{"formula": "the reactant complex of the gas-phase ligand exchange Co(tmeda)Cl2 + SiH2Cl2 → CoH(tmeda)Cl + SiHCl3", "case": "quartet; tmeda: tetramethylethylenediamine", "xc": "PW6B95-D3(BJ)//ωB97X-D3(BJ)", "remark": "not checked against measurements", "298 K enthalpy referenced to the isolated reactants [kJ/mol]": -26.4}
{"formula": "product complex of the gas-phase protolysis Co(EtCp)2 + HI → Co(EtCp)I + EtCpH", "case": "doublet; EtCpH: 1-ethylcyclopentadiene", "xc": "ωB97M-V//ωB97X-D3(BJ)", "remark": "not checked against measurements", "298 K enthalpy referenced to the isolated reactants [kJ/mol]": -53.3}
{"formula": "intermediate of the gas-phase reaction RuCp2 + Si(NH2)(OSiH3)3 → Ru(NH2)Cp + Si(OSiH3)3(cyclo[CHCHCHCHCH])", "case": "singlet, with both the old and the new bonds; second reactant: a molecular model of an amino group on oxide; surface modeled: silicon oxynitride", "xc": "ωB97M-V//ωB97X-D3(BJ)", "remark": "not checked against measurements", "298 K enthalpy referenced to the isolated reactants [kJ/mol]": 172.7}
{"formula": "pre-reactive complex for the silylation reaction ScBr3 + Si2Cl6 → Sc(SiCl3)Br2 + SiBrCl3 in the gas phase", "case": "singlet", "xc": "PW6B95-D3(BJ)//ωB97X-D3(BJ)", "remark": "not checked against measurements", "298 K enthalpy referenced to the isolated reactants [kJ/mol]": -62.9}
{"formula": "reactant complex of the gas-phase abstraction Cu(iPr-amd) + NH2 → Cu(CH3CH(CH3)NC(CH2)NCH(CH3)CH3) + NH3", "case": "doublet; iPr-amd: N,N'-diisopropylacetamidinate", "xc": "ωB97M-V//ωB97X-D3(BJ)", "remark": "not checked against measurements", "298 K enthalpy referenced to the isolated reactants [kJ/mol]": -230.8}
{"formula": "the reactant complex of the gas-phase protolysis MoO2Br2 + CH3SH → MoO2(CH3S)Br + HBr", "case": "singlet", "xc": "ωB97M-V//ωB97X-D3(BJ)", "remark": "not checked against measurements", "298 K enthalpy referenced to the isolated reactants [kJ/mol]": -29.6}
{"formula": "an intermediate of the gas-phase oxidative addition Ru(acac)2(CO) + N2H4 → Ru(acac)2(NH2)2(CO)", "case": "singlet, with both the old and the new bonds; acac: acetylacetonate", "xc": "PBE0-D3(BJ)//ωB97X-D3(BJ)", "remark": "not checked against measurements", "298 K enthalpy referenced to the isolated reactants [kJ/mol]": -29.1}
{"formula": "exit-channel complex of the protolysis Ta(CH3O)5(g) + HCOOH(g) → Ta(CH3O)4(HCOO)(g) + CH3OH(g)", "case": "singlet", "xc": "r2SCAN-D4//ωB97X-D3(BJ)", "remark": "not checked against measurements", "298 K enthalpy referenced to the isolated reactants [kJ/mol]": -117.3}